Calculated properties

1. barium hypomanganate in R3̄m: r2SCAN+U density 5.33 g/cm³, energy above competing phases 0 meV/atom; vs expt.: density = 5.25 g/cm³
2. La2Rh5B4 in Fmmm: r²SCAN net moment 0.0 μB/atom
3. Gd₃MnO₇ in Cmcm: r²SCAN energy of formation -3.1 eV/atom
4. BaAl2H8 in R-3m: r²SCAN bulk modulus 21 GPa
5. ScAlCO in P6₃mc: AFQMC on cohesion (against r2SCAN) correction by AFQMC to the cohesive energy -0.07 eV per atom
6. Zr2MnFe3 in P63/mmc, (10-11) surface: r²SCAN surface energy 2.3 J/m2
7. In₂VTe₄ in P3̄m1: r2SCAN+rVV10 (remark: the magnetic order is undecided) largest atomic moment 2.60 μB, magnetisation 0.00 T, lead of parallel spins over the best other order -1 meV per magnetic atom
8. chalcopyrite CdSnSb₂(001) surface: r²SCAN surface energy 0.5 J/m2